DFT results

DFT-r2SCAN gives Sc$_4$NS (C2/m) a L* of 72, a redness (a*) of 2, a yellowness (b*) of 6 and a CIELAB chroma C* of 7.

DFT-r2SCAN gives ZrNi6In (P4/mmm) a L* of 83, a redness (a*) of 0.00, a yellowness (b*) of 10 and a CIELAB chroma C* of 10.

r²SCAN+rVV10 predicts that Sn5Te4Se (I4/mmm) has a L* of 88, a redness (a*) of 1, a yellowness (b*) of 3 and a CIELAB chroma C* of 3.

DFT-r2SCAN predicts that Sc$_6$Rh$_2$Au (Immm) has a L* of 78, a redness (a*) of 0.00, a yellowness (b*) of 6 and a CIELAB chroma C* of 6.

DFT-r2SCAN predicts that Zr3Pd4 (R-3) has a L* of 73, a redness (a*) of 5, a yellowness (b*) of 2 and a CIELAB chroma C* of 5.

DFT-r2SCAN predicts that Y3Zn2Al (P4/mmm) has a L* of 78, a redness (a*) of 1, a yellowness (b*) of 1 and a CIELAB chroma C* of 2.

DFT-r2SCAN gives Mg$_4$AgGa$_5$ (P4/mmm) a L* of 87, a redness (a*) of 1, a yellowness (b*) of -6 and a CIELAB chroma C* of 6.

DFT-r2SCAN gives Mg2Rh5AgB2 (P4/mbm) a L* of 79, a redness (a*) of -1, a yellowness (b*) of 5 and a CIELAB chroma C* of 5.